DFT results

Within transition-state theory on r²SCAN+rVV10, the reaction Mo(CO)6 → MoC6O6(NH2)* (in which the surface's Si-N bond parts, with what it took from the surface in brackets) at a full inhibitor layer of butylamine (bound by BuNH2 → C4H11N*; 1.7 per nm²), less one molecule per cell, on non-crystalline Si$_{3}$N$_{4}$ with 4.3 surface NH$_{2}$ and 4.3 surface NH per square nanometer (1.16 nm² cell, gas at 10 Pa) (remark: not checked against measurements; its edge-sharing tetrahedra may be unusually reactive; one patch of a glass that a learned potential made; the slab has a lower form; with estimated vibrations) is found to have a log10 of the prefactor of the reaction from the adsorbed state in s⁻¹ at 250 °C of 10.6 and a log10 of the rate constant from the adsorbed state in s⁻¹ at 250 °C of -1.4.
Within transition-state theory on r²SCAN+rVV10, the reaction HfCp(NMe2)3 → Hf(C5H5)(NMe2)2* + NMe2* (HfCp(NMe2)3 = (cyclopentadienyl)tris(dimethylamido)hafnium) at a full inhibitor layer of iodoethane (bound by EtI → C2H4* + I* + ½ H2; 2.5 per nm²) on clean Ru(0001) (1.57 nm² cell, gas at 10 Pa) (remark: not checked against measurements; from a constrained structure, not a true saddle; the inhibitors move aside, over an unknown barrier; with estimated vibrations) is found to have a log10 of the prefactor of the reaction from the adsorbed state in s⁻¹ at 250 °C of 8.4 and a log10 of the rate constant from the adsorbed state in s⁻¹ at 250 °C of -15.6.
The reaction HfCp2Cl2 → C10H9Cl2Hf* + H* (by C-H scission; HfCp2Cl2 = dichlorobis(cyclopentadienyl)hafnium) at a full inhibitor layer of acetic acid (bound by AcOH → C2H3O2* + ½ H2; 7.4 per nm²), less one molecule per cell, on bare W(110) (1.48 nm² cell, gas at 10 Pa) was studied in transition-state theory on r²SCAN+rVV10 (remark: not checked against measurements; from a constrained structure, not a true saddle; with estimated vibrations), where its log10 of the prefactor of the reaction from the adsorbed state in s⁻¹ at 250 °C equals 12.0 and its log10 of the rate constant from the adsorbed state in s⁻¹ at 250 °C equals -26.9.
Within transition-state theory on r²SCAN+rVV10, the reaction Mo(PhEt)2 → C16H19Mo* + H* (by C-H scission; Mo(PhEt)2 = bis(ethylbenzene)molybdenum) at a full inhibitor layer of butylphosphonic acid (bound by BuPO3H2 → PC4H10O3* + ½ H2; 5.9 per nm²) on clean Mo(110) (1.54 nm² cell, gas at 10 Pa) (remark: not checked against measurements; from a constrained structure, not a true saddle; the inhibitors move aside, over an unknown barrier; with estimated vibrations) is found to have a log10 of the prefactor of the reaction from the adsorbed state in s⁻¹ at 250 °C of 12.5 and a log10 of the rate constant from the adsorbed state in s⁻¹ at 250 °C of -90.1.